Q: What does PBEsol on HSE06 geometries give for Ba on Hf's site next to Ba on Hf's site in monoclinic HfO2 [P21/c] (charge -1, spin 1/2, about C1 symmetry, nucleus: Ba with 10 O at 2.32 to 3.31 Å, part of the defect, 2.45 Å from the atom with the most spin) (remark: this charge is never the stable one; the isotropic part lacks core polarization)?
A: The isotropic ¹³⁷Ba hyperfine coupling a is 51.2 MHz and the axial ¹³⁷Ba hyperfine coupling b (A∥ = a + 2b) is 26.5 MHz.

Task: estimate the PBEsol ΔSCF on HSE06 geometries result for an O atom (bonded to 3 Si at 1.76 to 1.88 Å; 2.6 Å from the defect's centre; 1.6 Å into the Si0.75Ge0.25 from the interface) at interstitial H (charge +1; 0.4 Å into the amorphous SiO2 from the interface) in a stack of Si₀.₇₅Ge₀.₂₅(001)/SiO₂ heterostructure with the Si₀.₇₅Ge₀.₂₅ epitaxially strained to Si (remark: atoms' shifts narrowly missed their lab check; one small model of the interface; the alloy is an ordered stand-in; includes a wider rearrangement of the stack; a final state kept from drawing electrons into an empty level; includes this model's interface dipole).
Answer: core-level O 1s binding-energy shift (relative to the mean line inside the amorphous SiO2 without the defect) 0.34 eV, initial-state part of the O 1s shift (relative to the mean line inside the amorphous SiO2 without the defect) 2.20 eV and final-state (screening) part of the O 1s shift (relative to the mean line inside the amorphous SiO2 without the defect) -1.86 eV

Task: estimate the PBEsol + harmonic transition-state theory on rescaled r²SCAN geometries and vibrations result for an extra C atom in amorphous Ru37Ta37N26 (mean over cells, no tunneling) (remark: not checked against measurements; an unconverged hop may be higher; a cell of the glass isn't fully settled; the settled glass's own saddles weren't calculated, which makes the barrier unsure; for H in metallic glasses such barriers are mostly above the measured ones; a learned potential made the glass; may be off by several orders of magnitude).
Answer: log10 of the diffusivity in m²/s (25 °C) -41.2, log10 of the diffusivity in m²/s (100 °C) -34.2 and log10 of the diffusivity in m²/s (400 °C) -21.8

Task: estimate the r²SCAN ΔSCF on r²SCAN+rVV10 geometries result for a Cl atom (bonded to Nb; Cl-Nb 2.33 Å; one of 4 alike) of intact adsorbed NbCl5 on amorphous SiO₂ surface at a coverage of 4.1 OH per nm² (θ = 0.69 nm⁻²) (remark: not checked against measurements; one small patch, and a learned potential made the glass; the surface is metastable, as it has a lower form).
Answer: core-level Cl 2p3/2 binding-energy shift (relative to Cl bonded to Nb in gaseous NbCl5, a mean over 5 such atoms) -1.35 eV, initial-state part of the Cl 2p3/2 shift (relative to Cl bonded to Nb in gaseous NbCl5, a mean over 5 such atoms) -0.69 eV and final-state (screening) part of the Cl 2p3/2 shift (relative to Cl bonded to Nb in gaseous NbCl5, a mean over 5 such atoms) -0.66 eV

Task: estimate the r²SCAN with HSE06 band edges result for a Rh_In center in ordered In₀.₂₅Al₀.₇₅As [P-43m] (alloy with ordered site occupancies) (remark: less sure for a partly filled d or f shell; a charge may not be stable).
Answer: transition level above valence band (+2/+1) 0.20 eV, transition level below conduction band (+2/+1) 1.95 eV, transition level above valence band (-1/-2) 2.10 eV and transition level below conduction band (-1/-2) 0.05 eV

Q: What does r²SCAN ΔSCF on r²SCAN+rVV10 geometries give for an F atom (in C5H2F6O2; bonded to C; one of 6 alike) of reacted hexafluoroacetylacetone (enol) (inserted into a surface Si-Si bond) on NH₂/H-terminated Si(100)-(2×1) (one of each per dimer, all NH₂ on the same side of the dimer row) (θ = 0.85 nm⁻²) (remark: not checked against measurements; other products may be lower)?
A: The core-level F 1s binding-energy shift (relative to F bonded to C in gaseous Hhfac, a mean over 6 such atoms) is -2.29 eV, the initial-state part of the F 1s shift (relative to F bonded to C in gaseous Hhfac, a mean over 6 such atoms) is -0.81 eV and the final-state (screening) part of the F 1s shift (relative to F bonded to C in gaseous Hhfac, a mean over 6 such atoms) is -1.48 eV.

Q: What does r²SCAN+rVV10//rev-vdW-DF2 give for the reaction NiCp2* + H* → Ni(Cp)* + CpH* on Ni/Si-terminated NiSi(111) precovered with 2.6 H per nm² (A = 1.54 nm²) (remark: the same calculation in rev-vdW-DF2 missed its lab check on clean surfaces' barriers; the layer rearranges into a higher form than its reference, and a lower one may exist; the path may rise further; the barrier may be too low, as DFT didn't follow the whole path; only an estimate, as no saddle converged)?
A: The activation barrier from the separately adsorbed reactants is 1.04 eV.

Task: estimate the HSE06 result for the W_Hf–Hᵢ complex in ordered Hf₀.₅Zr₀.₅O₂ [Pc] (polar orthorhombic phase, Hf and Zr in alternate (001) planes, charge 0, spin 1/2, about C1 symmetry, nucleus: O with 1 Hf at 2.10 Å, 1 H at 2.11 Å, 2 Zr at 2.15 to 2.26 Å and 1 W at 2.22 Å, 2.22 Å from the atom with the most spin).
Answer: isotropic ¹⁷O hyperfine coupling a 4.97 MHz, axial ¹⁷O hyperfine coupling b (A∥ = a + 2b) -2.40 MHz, quadrupole coupling eQVzz/h of ¹⁷O -3.53 MHz, field-gradient asymmetry η 0.32, net spin on the atom (in its Voronoi cell) 0.015 electrons and net s spin on the atom (in its PAW sphere) -0.001 electrons

Task: estimate the HSE06 on r²SCAN geometries result for a Ga atom (neighbours O at 1.81, 1.88 and 2.11 Å; H at 1.63 Å; nearest metal Ga at 2.63 Å; 1.62 Å from the defect) at an O vacancy holding one H (charge 0; as H on metal; the missing O was bonded to 3 Ga; nearest metals Ga at 1.6 Å, Ga at 1.9 Å, Ga at 2.3 Å, In at 3.3 Å and In at 3.7 Å) in indium gallium oxide (amorphous, 1 In per 2 Ga) (remark: a learned potential made the glass; it may ionize in a larger cell; this form is never the stable one in HSE06).
Answer: net s spin on the atom (in its PAW sphere) 0.015 electrons, net p spin on the atom (in its PAW sphere) 0.041 electrons and net d spin on the atom (in its PAW sphere) 0.017 electrons

Task: estimate the r²SCAN+rVV10 with HSE06 band edges result for a Ti_As center in α-As₂Te₃ (Wyckoff position 4i, 6-fold coordinated by Te, average bond length 2.87 Å) (remark: a further charge may be stable; this method missed its lab check).
Answer: highest stable charge 1 e and lowest stable charge 0.00 e

Q: What does RPBE ΔSCF on r²SCAN+rVV10 geometries give for a Br atom (bonded to Ti, and to Si and Co of the surface; one of 2 alike) of intact adsorbed TiBr4 on clean CoSi₂(111) surface with Si–Co–Si trilayer termination (θ = 0.91 nm⁻²) (remark: not checked against measurements; partly dissociated, with a bond stretched by over 18%; at best metastable, as a reacted form is lower)?
A: The core-level Br 3d5/2 binding-energy shift (relative to Br bonded to Ti in gaseous TiBr4, after adding the adsorbate-free surface's work function) is -1.67 eV.

Task: estimate the HSE06 result for Mg on Zr's site next to a vacancy of O in monoclinic ZrO2 [P21/c] (charge -1, spin 1/2, on the O site with 3 Zr at a mean 2.09 Å, about C1 symmetry, nucleus: Mg with 6 O at 2.04 to 2.36 Å, part of the defect, 4.22 Å from the atom with the most spin) (remark: the isotropic part lacks core polarization).
Answer: principal ²⁵Mg hyperfine value (smallest in size) -2.09 MHz, principal ²⁵Mg hyperfine value (middle in size) -2.10 MHz and principal ²⁵Mg hyperfine value (largest in size) -3.16 MHz